Simulation summary

Compound  Space group  Case  Theory  Result
Au3Ag2Bi3  P63/mcm  neutral Au-on-Ag antisite, 32-atom cell  r2SCAN-L  density of electronic states g(E) within roughly 0.4 eV on either side of the Fermi level 0.387 states/eV per atom
Nb2MoSe6  P-1  -  rVV10  density of electronic states g(E) within roughly 0.4 eV on either side of the Fermi level 0.396 states/eV per atom
Ca2LaAlN  P4/mmm  -  HSE12  density of electronic states g(E) within roughly 0.4 eV on either side of the Fermi level 0.553 states/eV per atom
Mg3Ru  I4/mmm  neutral ruthenium-on-magnesium antisite (site 2 of 3), 32-atom cell  PBEsol  density of electronic states g(E) within roughly 0.4 eV on either side of the Fermi level 0.657 states/eV per atom
LaNiAgSi2  P4/nmm  -  WC  density of electronic states g(E) within roughly 0.4 eV on either side of the Fermi level 0.390 states/eV per atom
PdTe4  Pmna  selenium incorporated on the tellurium sublattice (4-fold site), 1 in 32  rMS-RPBEl  density of electronic states g(E) within roughly 0.4 eV on either side of the Fermi level 0.485 states/eV per atom
NbS  P-6m2  -  LDA+SOC  density of electronic states g(E) within roughly 0.4 eV on either side of the Fermi level 0.581 states/eV per atom
Ni2AuIn2  P3m1  silver incorporated on the nickel sublattice (next to 6 Au, 2 In and 3 Ni), 1 in 12  HSE06  density of electronic states g(E) within roughly 0.4 eV on either side of the Fermi level 0.374 states/eV per atom
ordered Hf0.25Zr0.75S0.25Te1.75  P3m1  titanium incorporated on the hafnium sublattice, 1 in 4  r2SCAN+D3(BJ)  density of electronic states g(E) within roughly 0.4 eV on either side of the Fermi level 0.242 states/eV per atom
cubic Mn7CdO12  -  neutral cadmium-on-manganese antisite (6-fold site), 40-atom cell  PBEsol  density of electronic states g(E) within roughly 0.4 eV on either side of the Fermi level 0.291 states/eV per atom; spin polarization ratio near the Fermi energy 0.65 %; total spin magnetic moment of the cell 48.86 μ_B; largest on-site spin moment 3.300 μ_B
Ca2La3Sn3  P6_3/mcm  neutral lanthanum vacancy defect, 32-atom cell  HSE06  density of electronic states g(E) within roughly 0.4 eV on either side of the Fermi level 0.294 states/eV per atom
Ta2Ir2Au  P4/mbm  Ti substituting for Ta, 25% Ti  PBEsol  density of electronic states g(E) within roughly 0.4 eV on either side of the Fermi level 0.602 states/eV per atom
CuAg5Sn2Sb2  Pm  -  optB88-vdW  density of electronic states g(E) within roughly 0.4 eV on either side of the Fermi level 0.377 states/eV per atom
Ba2Pt3Ga  Pmm2  germanium incorporated on the gallium sublattice, 1 in 4  PBEsol  density of electronic states g(E) within roughly 0.4 eV on either side of the Fermi level 0.508 states/eV per atom
CaPtPdAl2  P4/nmm  neutral aluminum vacancy defect (5-fold site), 30-atom cell  HSE06  density of electronic states g(E) within roughly 0.4 eV on either side of the Fermi level 0.361 states/eV per atom
Y6CoSn2  P31m  neutral yttrium-on-tin antisite, 27-atom cell  HSE06  density of electronic states g(E) within roughly 0.4 eV on either side of the Fermi level 0.797 states/eV per atom